Calculated properties

## Ga2In3PAs4 (space group Imm2)
PET-OMat-S (machine-learned potential) results
lowest optical phonon at the zone centre (negative if imaginary): 45.40 cm⁻¹

## Au4CaSb2 (space group R-3m)
r2SCAN results
lowest optical phonon at the zone centre (negative if imaginary): -47.77 cm⁻¹

## Zn3CdSeTe3 (space group Pmm2)
r2SCAN results
lowest optical phonon at the zone centre (negative if imaginary): 45.18 cm⁻¹
mean electronic relative permittivity: 7.514
long-wavelength refractive index (mean over directions): 2.741

## In3Ca (space group Pm-3m)
PET-OMat-S (machine-learned potential) results
lowest optical phonon at the zone centre (negative if imaginary): 74.81 cm⁻¹

## GaAlAs2 (space group R-3m)
HSE06 results
lowest optical phonon at the zone centre (negative if imaginary): 66.36 cm⁻¹

## TiMoSiGe3 (space group C2), ε_biax = -0.75% in the (010) plane
PBEsol results
lowest optical phonon at the zone centre (negative if imaginary): 120.3 cm⁻¹

## SrCuGe (space group I41md)
HSE06 results
lowest optical phonon at the zone centre (negative if imaginary): 86.87 cm⁻¹

## Ni3Ge (space group P6_3/mmc), -1.2% axial strain in the [1-100] direction
PET-OMat-S (machine-learned potential) results
lowest optical phonon at the zone centre (negative if imaginary): 52.65 cm⁻¹

## ZnCu2La2 (space group Immm)
PET-OMat-S (machine-learned potential) results
lowest optical phonon at the zone centre (negative if imaginary): 74.14 cm⁻¹

## GePTe3 (space group R-3), ε_biax = -1.5% in the (0001) plane
rVV10 results
lowest optical phonon at the zone centre (negative if imaginary): 33.47 cm⁻¹

## Pb3SnO6 (space group R-3), at 6 GPa
PET-OMat-S (machine-learned potential) results
lowest optical phonon at the zone centre (negative if imaginary): 43.95 cm⁻¹

## Rb3SO4F (space group P-43m)
r2SCAN results
lowest optical phonon at the zone centre (negative if imaginary): -25.27 cm⁻¹